Computed values

formula; space group; system; theory; remark; result
tetragonal HfO2:Y,V (P42/nmc, 3.12% Y and 3.12% V relative to all cations); -; unstressed, disorder represented by a single Hf30YVO64 quasirandom cell; DFT-HSE06; "not checked against measurements; the tetragonal cell is distorted, and is tetragonal only on average"; calculated E_g (counting any defect levels) 4.01 eV
wurtzite AlN; -; Ca(Al)–Ca(Al), charge -1, spin 1/2, about Cs symmetry, nucleus: N with 4 Al at 1.88 to 1.91 Å, 2.89 Å from the atom with the most spin, mean of 2 alike; DFT-HSE06; -; "principal component of A(¹⁴N) with the smallest absolute value 0.05 MHz; ¹⁴N A-tensor eigenvalue of intermediate magnitude 0.07 MHz; A(¹⁴N) principal value (largest in magnitude) 3.31 MHz; core spin-polarisation contribution to the ¹⁴N Fermi contact term -0.90 MHz"
gaseous Ge(allyl)2; -; name: bis(allyl)germanium; G0W0@ωB97X-D3(BJ)//ωB97X-D3(BJ); -; "vertical ionization energy from occupied level 1 (counted from the HOMO, degenerate levels as one) 8.0 eV; vertical ionization energy from occupied level 2 (counted from the HOMO, degenerate levels as one) 9.1 eV; vertical ionization energy from occupied level 3 (counted from the HOMO, degenerate levels as one) 9.7 eV; vertical ionization energy from occupied level 4 (counted from the HOMO, degenerate levels as one) 11.2 eV; vertical ionization energy from occupied level 5 (counted from the HOMO, degenerate levels as one) 12.4 eV; vertical ionization energy from occupied level 6 (counted from the HOMO, degenerate levels as one) 13.3 eV"
clean Co(0001); -; ordered monolayer of the phosphonic acid C12H27O3P (R-PO(OH)2 → RPO3H* + ½ H2, R = dodecyl), molecular coverage 4.76 nm⁻², 1 per periodic cell; BEEF-vdW on rev-vdW-DF2 geometries; not checked against measurements; average reaction energy per adsorbate (uncoated surface and gas as reference, negative = favourable) -2.06 eV
wz-AlN containing Mg and Hf at overall cation-site fractions of 25% and 25%, with the dopants arranged in unbroken columns along [0001]; -; fully relaxed Al24Mg12Hf12N48 supercell, single-domain; DFT-PBEsol; the same calculation in r2SCAN+rVV10 missed its lab check; "piezoelectric strain coefficient d33 33.9 pm/V; piezoelectric strain coefficient d31 -11.8 pm/V; piezoelectric strain coefficient d15 -2.0 pm/V; d33,f of a substrate-clamped film along the c axis 17.88 pm/V"
hexagonal SiC; P63mc, hexagonal; W_Si at the Si core of the basal-plane 90° Shockley partial dislocation, 4H polytype, Burgers vector 1/3⟨1-100⟩, line along ⟨11-20⟩, glide plane (0001), core structure: glide set, with the double-period reconstruction, one defect per 12.3 Å of line; dielectric-dependent r2SCAN hybrid on r2SCAN geometries; the same calculation in r2SCAN missed its lab check in Si; E_b to the dislocation (E_b > 0 attractive), E_F at midgap, q_core = 0, q_bulk = +1 1.24 eV
ZrO2:Gd (Pca2₁, 12.5% cation-site substitution, 3.12% of O sites vacant for charge balance); -; (001) film with ε_xx = ε_yy = +2% in the film plane, one Zr28Gd4O62 SQS supercell, homogeneous reversal, former spacer layers carrying the polarization afterwards and former polar layers acting as spacers; DFT (LDA); "the same calculation in r2SCAN+rVV10 missed its lab check; a more distorted form of the stress-free polar phase is lower; real films switch at far lower fields"; "intrinsic coercive field for forward switching, from the steepest slope of the energy path 5.9 MV/cm; backward-switching intrinsic E_c, from the steepest gradient of the energy–polarization path 4.9 MV/cm"
a-InGaZnO (In:Ga:Zn = 3:1:1); -; "In atom (bonded to 6 O; 3.60 Å from the defect) at interstitial H (charge -1; as a hydroxyl; nearest metals Ga at 2.5 Å, In at 2.7 Å, Ga at 2.7 Å, In at 2.9 Å and Ga at 3.1 Å)"; DFT-r2SCAN; "such values missed their lab check, which had only other elements; a learned potential made the glass; it may ionize in a larger cell; metals trap two of the electrons, and in HSE06 such forms are almost never as stable as charge +1; includes a lasting rearrangement of the glass"; "QCC C_Q for In-115 -191 MHz; electric-field-gradient (EFG) asymmetry η 0.71"
MFM capacitor at V = 0 (film: Pca21 Hf0.5Zr0.5O2 (111), both electrodes: Ru (0001)); -; 6 cation planes thick, ordered alloy, hcp Ru strained to fit the film, abrupt single-domain model, polarization counted from cubic fluorite, with Hf in place of all the outermost cations at its top interface, polarized away from the top interface; TASK on r2SCAN+rVV10 geometries; the same calculation in HSE06 missed its lab check; "φ_Bn at the interface where P points from the electrode into the film 2.11 eV; φ_Bn at the interface where P points from the film into the electrode 2.41 eV; hole barrier Φ_h at the interface with negative bound polarization charge 3.21 eV; Schottky barrier for holes Φ_Bp (P toward the contact) 2.91 eV"
a-InGaZnO (In:Ga:Zn = 3:2:1); -; "Zn atom (bonded to 5 O; 2.74 Å from the defect) at an O vacancy (charge +2; the missing O was bonded to 1 In, 1 Ga and 1 Zn; nearest metals In at 2.2 Å, Ga at 2.5 Å, Zn at 2.7 Å, Zn at 2.7 Å and In at 3.5 Å)"; LAK on r2SCAN geometries; "such values missed their lab check; a learned potential made the glass"; ⁶⁷Zn quadrupole coupling constant (C_Q) 26.2 MHz
cleavage of the Sc–O bond by aqueous F⁻ in the Sc(OH)F(H2O)-OSc(OH)2(H2O) cluster model of Sc2O3; -; 3 additional explicit H₂O, etchant at 1 mol L⁻¹, path starting with binding of the new group at the metal center; ωB97M-V/C-PCM//B3LYP-D4; "this method missed its lab check; includes the metal's uptake of water; the metal may hold too few waters; forms with a further bridge, which can be much lower, were left out"; "Gibbs free energy of the first transition state (Sc-F bond formation) relative to the separated reactants at 25 °C -70.8 kJ/mol; ΔG of TS2 vs. separated reactants (Sc–O cleavage, 25 °C) -86.2 kJ/mol"
a-In-Zn-O (cation ratio In:Zn = 1:2); -; Zn atom (bonded to 4 O at 1.92 to 2.16 Å), quenched sample no. 4, free of defects; r2SCAN with semicore states; "such values missed their lab check; a learned potential made the glass"; ⁶⁷Zn quadrupole coupling constant (C_Q) 26.6 MHz